DFT results

* cubic Ga1 Lu3 N1 (No. 221): r²SCAN atomic volume 19.4 A^3/atom
* tetragonal Al2 Ca3 Hf2 O12 Si1 (No. 142), site: Ca2: r2SCAN+U, at the ground state's structure estimated depth of the Ce³⁺ 5d level below the conduction band edge 0.98 eV
* triclinic Ag1 Ge22 Mg1 O46 (No. 2): r²SCAN incompressibility 217 GPa
* monoclinic Ag8 Cr1 F48 V7 (No. 12): r²SCAN (remark: the magnetic order is undecided) highest magnetic moment on any atom 1.40 μ_B, saturation magnetization 0.01 T, FM stabilisation energy against the most favourable competing order 0.0 meV per magnetic atom